First-principles data

[GGA-PBEsol] zirconium digermanide (space group Fddd, no. 70), cell parameters taken from TiGe2: average nearest-neighbor distance = 2.603 angstrom, mean Zr-site bond distance (CN = 10) = 2.769 angstrom
[GGA-PBE] rock-salt silver monochloride, +1.12% [110]/[001] shear strain: average nearest-neighbor distance = 2.805 angstrom, smallest first-neighbour distance of chlorine = 2.805 angstrom, d_max from Cl to its first coordination shell = 2.805 angstrom
[rVV10] Ge2V2Te5 (space group P-3m1, no. 164), +4.5% [1-100]/[11-20] shear strain: average nearest-neighbor distance = 2.844 angstrom, smallest first-neighbour distance of vanadium = 2.734 angstrom, d_max from V to its first coordination shell = 2.985 angstrom
[r²SCAN] YLaAl2O6 (space group P21/c, no. 14), cell parameters taken from YLuAl2O6: average nearest-neighbor distance = 1.823 angstrom, mean La-site bond distance (CN = 4) = 2.298 angstrom
[PBE+D3(BJ)] diantimony tritelluride (space group R-3m, no. 166), -4.5% biaxial strain in (0001), no Poisson relaxation: average nearest-neighbor distance = 2.981 angstrom, smallest first-neighbour distance of antimony = 2.956 angstrom, d_max from Sb to its first coordination shell = 3.081 angstrom
[GGA-PBEsol] La3TiAl2O9 (space group P4/mmm, no. 123), +3% biaxial strain in (001), no Poisson relaxation: average nearest-neighbor distance = 2.088 angstrom, smallest first-neighbour distance of aluminum = 1.867 angstrom, d_max from Al to its first coordination shell = 1.972 angstrom
[r²SCAN] TiTaMo4 (space group P2/m, no. 10), +1.5% biaxial strain in (001), no Poisson relaxation: average nearest-neighbor distance = 2.724 angstrom, smallest first-neighbour distance of titanium = 2.742 angstrom, d_max from Ti to its first coordination shell = 3.185 angstrom
[GGA-PBE] rhombohedral elemental bismuth, +4.5% [0001]/[11-20] shear strain: average nearest-neighbor distance = 3.083 angstrom, smallest first-neighbour distance of bismuth = 3.083 angstrom, d_max from Bi to its first coordination shell = 3.142 angstrom
[GGA-PBEsol] 2H-SiC (space group P63mc), +2.25% shear strain between [1-100] and [0001]: average nearest-neighbor distance = 1.879 angstrom, smallest first-neighbour distance of silicon = 1.878 angstrom, d_max from Si to its first coordination shell = 1.898 angstrom
[GGA-PBEsol] SrPbZrTiO6 (space group P4mm), +3% uniaxial strain along [001], other dimensions held: average nearest-neighbor distance = 2.080 angstrom, smallest first-neighbour distance of titanium = 1.775 angstrom, d_max from Ti to its first coordination shell = 2.237 angstrom
[r²SCAN] Ta4WTi2C7 (space group Cm, no. 8), -2.4% biaxial strain in (001), no Poisson relaxation: average nearest-neighbor distance = 2.136 angstrom, smallest first-neighbour distance of tantalum = 2.128 angstrom, d_max from Ta to its first coordination shell = 2.220 angstrom
[GGA-PBE] Li3As2SbO6 (space group C2/m, no. 12), cell parameters taken from Li3V2SbO6: average nearest-neighbor distance = 2.044 angstrom, mean As-site bond distance (CN = 6) = 2.181 angstrom
[GGA-PBEsol] ScInAl2O6 (space group R3), +2% biaxial strain in the (11-20) plane, other dimensions held: average nearest-neighbor distance = 1.941 angstrom, smallest first-neighbour distance of scandium = 2.071 angstrom, d_max from Sc to its first coordination shell = 2.203 angstrom
[GGA-PBEsol] Al3As2Sb (space group P3m1, no. 156), cell parameters taken from Ga3As2Sb: average nearest-neighbor distance = 2.481 angstrom, mean Al-site bond distance (CN = 4) = 2.522 angstrom
[PBE+D3(BJ)] NbPBr (space group P-6m2, no. 187), cell parameters taken from NbPCl: average nearest-neighbor distance = 2.559 angstrom, mean Br-site bond distance (CN = 3) = 2.618 angstrom
[GGA-PBE] YMn2Ge2C (space group P4/mmm, no. 123), +0.75% [100]/[001] shear strain: average nearest-neighbor distance = 2.253 angstrom, smallest first-neighbour distance of manganese = 1.958 angstrom, d_max from Mn to its first coordination shell = 1.958 angstrom
[GGA-PBEsol] GeSSe, sheet, on the lattice of SnSSe: average nearest-neighbor distance = 2.543 angstrom, vertical distance between the top and bottom atoms = 2.757 angstrom, mean Ge-site bond distance (CN = 6) = 2.555 angstrom
[GGA-PBEsol] HfZrTa2S8 (space group P422, no. 89), cell parameters taken from HfZrTi2S8: average nearest-neighbor distance = 2.416 angstrom, mean Ta-site bond distance (CN = 4) = 2.371 angstrom
[GGA-PBE] Ti3NiSi4 (space group Pmc21), +1% biaxial strain in the (001) plane, other dimensions held: average nearest-neighbor distance = 2.456 angstrom, smallest first-neighbour distance of silicon = 2.397 angstrom, d_max from Si to its first coordination shell = 2.802 angstrom
[GGA-PBE] NiAs-type titanium monoantimonide (space group P63/mmc, no. 194), cell parameters taken from PtSb: average nearest-neighbor distance = 2.788 angstrom, mean Ti-site bond distance (CN = 8) = 2.796 angstrom
[PBE+D3(BJ)] NbSeTe (space group R3m, no. 160), cell parameters taken from MoSeTe: average nearest-neighbor distance = 2.634 angstrom, mean Nb-site bond distance (CN = 6) = 2.668 angstrom
[GGA-PBE] ScGaO3 (space group I4/mcm, no. 140), cell parameters taken from ScAlO3: average nearest-neighbor distance = 1.926 angstrom, mean Ga-site bond distance (CN = 6) = 1.889 angstrom
[GGA-PBEsol] molybdenum(IV) selenide, free-standing 2D crystal: average nearest-neighbor distance = 2.517 angstrom, vertical distance between the top and bottom atoms = 3.331 angstrom, a-axis lattice constant = 3.269 angstrom, mean Se-site bond distance (CN = 3) = 2.517 angstrom
[GGA-PBEsol] CdInGaO4 (space group R3m, no. 160), cell parameters taken from CdInAlO4: average nearest-neighbor distance = 2.014 angstrom, mean Ga-site bond distance (CN = 5) = 1.924 angstrom
[GGA-PBE] tetragonal PbTiO3 (space group P4mm), +1.5% uniaxial strain along [110], other dimensions held: average nearest-neighbor distance = 1.996 angstrom, smallest first-neighbour distance of titanium = 1.742 angstrom, d_max from Ti to its first coordination shell = 1.742 angstrom
[GGA-PBEsol] strontium metaniobate (space group P4/mmm, no. 123), +2.25% biaxial strain in (001), no Poisson relaxation: average nearest-neighbor distance = 2.068 angstrom, smallest first-neighbour distance of strontium = 2.730 angstrom, d_max from Sr to its first coordination shell = 2.837 angstrom
[GGA-PBEsol] LiAgGa2O4 (space group P3m1, no. 156), +2.4% [0001] uniaxial strain, lateral dimensions fixed: average nearest-neighbor distance = 1.893 angstrom, smallest first-neighbour distance of lithium = 1.915 angstrom, d_max from Li to its first coordination shell = 2.160 angstrom
[GGA-PBEsol] ZrAgSi2 (space group P4/nmm, no. 129), +1.8% [110]/[001] shear strain: average nearest-neighbor distance = 2.671 angstrom, smallest first-neighbour distance of zirconium = 2.742 angstrom, d_max from Zr to its first coordination shell = 2.819 angstrom
[GGA-PBE] SiGe (space group Pmma, no. 51), +3.6% [010]/[100] shear strain: average nearest-neighbor distance = 2.406 angstrom, smallest first-neighbour distance of germanium = 2.426 angstrom, d_max from Ge to its first coordination shell = 2.468 angstrom
[r²SCAN] cubic perovskite CsCdF3 (space group Pm-3m), +3.6% uniaxial strain along [001], other dimensions held: average nearest-neighbor distance = 2.446 angstrom, smallest first-neighbour distance of cadmium = 2.244 angstrom, d_max from Cd to its first coordination shell = 2.325 angstrom
[GGA-PBEsol] thallium thiogallate, free-standing 2D crystal: average nearest-neighbor distance = 2.469 angstrom, vertical distance between the top and bottom atoms = 4.982 angstrom, a-axis lattice constant = 3.740 angstrom, mean S-site bond distance (CN = 3) = 2.469 angstrom
[GGA-PBE] TiSnSe4, sheet: average nearest-neighbor distance = 2.615 angstrom, vertical distance between the top and bottom atoms = 3.156 angstrom, a-axis lattice constant = 3.643 angstrom, unit-cell parameter b = 6.631 angstrom, mean Ti-site bond distance (CN = 6) = 2.594 angstrom